When He interstitial at the 90° Shockley partial dislocation in Ge (space group Fd-3m) (Burgers vector 1/6⟨112⟩, line along ⟨110⟩, glide plane (111), core structure: glide set, with the single-period reconstruction, one defect per 16.1 Å of line) is calculated with r2SCAN meta-GGA, the nearest-neighbor distance of He at the dislocation core, charge state 0 is 2.60 Å, the q_Löwdin(He) at the dislocation core, defect charge q = 0 is 0.04 e, the core-centre distance of the minimum-energy site, charge 0 is 1.0 Å and the excess Voronoi volume, in the undecorated dislocation core, of the lowest-energy site for defect charge 0 is 2.7 %.